First-principles data

MgCdSe$_2$ (No. 31) was studied in HSE06 (remark: without LO-TO splitting), where its highest zone-center phonon equals 278 cm⁻¹.
Within r²SCAN, Al6PAs3Sb2 (P3m1) (remark: without LO-TO splitting) is found to have a highest zone-center phonon of 437 cm⁻¹.
PdNiSn$_4$ (No. 123) (at 6 GPa) was studied in PET-OMat-S (machine-learned potential) (remark: without LO-TO splitting), where its highest zone-center phonon equals 185 cm⁻¹.
Cu2MgSiO4 (C2/m) was studied in GGA-PBEsol (remark: without LO-TO splitting), where its highest zone-center phonon equals 768 cm⁻¹.
Hf4C2SbP (P-6m2) was studied in PET-OMat-S (machine-learned potential) (remark: without LO-TO splitting), where its highest zone-center phonon equals 529 cm⁻¹.
Within HSE06, KLuO$_2$ (No. 194) (remark: without LO-TO splitting) is found to have a highest zone-center phonon of 509 cm⁻¹.
Within MACE-MPA-0 (machine-learned potential), NiAs-type AlP (P63/mmc) (at 4 GPa) (remark: without LO-TO splitting) is found to have a highest zone-center phonon of 311 cm⁻¹.
Within GGA-PBEsol, chalcopyrite CuGaTe2 (I-42d) (+3% uniaxial strain along [100]) (remark: without LO-TO splitting) is found to have a highest zone-center phonon of 203 cm⁻¹.